DFT results

Q: What does PBE0 give for LiScTi$_2$O$_6$ (space group R-3, No. 148)?
A: The volume is 12 Å³/atom.

Q: What does r2SCAN give for AuRhS$_2$ (space group Pmmm, No. 47) (remark: the magnetic order is undecided)?
A: The net magnetic moment is 0.0 μB/atom.

Task: estimate the Meep, on r2SCAN with the gap of HSE06 result for Mg$_5$ZrTa$_2$N$_8$ (space group Cm, No. 8).
Answer: wire-grid extinction ratio at 193 nm 34.6 dB and wire-grid transmittance at 193 nm 20 %

Task: estimate the r2SCAN result for Sr$_2$Bi$_2$ZnTi$_3$O$_{12}$ (space group C2, No. 5).
Answer: formation energy -2.7 eV/atom

Q: What does r2SCAN give for LiCuAl$_7$O$_{14}$H$_5$ (space group R3m, No. 160)?
A: The bulk modulus is 172 GPa.

Task: estimate the AMSET without the carriers' screening of phonons (r2SCAN's bands fitted to HSE06's, with spin-orbit coupling) result for HgZnTe2 (space group Pna21).
Answer: mobility of holes at 600 K by AMSET 20 cm²/(V s), peak power factor with holes at 600 K by AMSET 9.7 μW/(cm K²), Seebeck coefficient with 10¹⁹ holes per cm³ at 600 K by AMSET 362 μV/K, peak figure of merit with holes at 600 K for an assumed lattice 0.41, mobility of holes at 600 K by AMSET along the second-best axis 21 cm²/(V s) and rate at which polar phonons scatter holes in the pure crystal at 600 K 138.7 per ps

Q: What does r2SCAN+rVV10 give for MgSn4Te5 (space group I4/m)?
A: The net magnetic moment is 0.0 μB/atom.

Task: estimate the HSE06 result for SnGeTe2 (space group P21/m).
Answer: calculated band gap 0.5 eV

Task: estimate the r2SCAN result for a (310)-oriented antiperovskite tetracobalt nitride surface.
Answer: work function 4.5 eV

Task: estimate the r2SCAN, from the Fermi surface result for Cu$_4$Zn$_3$Al (space group R-3m, No. 166).
Answer: mean plasma frequency 8.88 eV

Task: estimate the r2SCAN result for Ruddlesden–Popper La$_2$Ag$_2$Ti$_3$O$_{10}$.
Answer: density 6.24 g/cm³, energy above competing phases 38 meV/atom and cohesive energy 6.23 eV/atom

Task: estimate the PBEsol result for Ca$_5$Si$_2$N$_6$ (space group C2/m, No. 12).
Answer: formation energy -1.3 eV/atom